Simulation summary

An O atom (in N2O; bonded to N, and to Si of the surface) of reacted N2O (turned into CH3N2O (with CH3 from the slab, on Si)) on (101) surface of α-cristobalite SiO2 bearing 2.4 trimethylsiloxy and 2.4 OH groups per square nanometer (coverage 0.61 per nm²) was studied in PBEsol ΔSCF on r2SCAN+rVV10 geometries (remark: its lab check passed, but had no case like this; one of several forms of this termination; other products may be lower), where its O 1s XPS peak position on a binding-energy scale zeroed at the adsorbate-free surface's vacuum level and calibrated with one measured line equals 537.50 eV and its O 1s CLS relative to the substrate component equals 0.28 eV.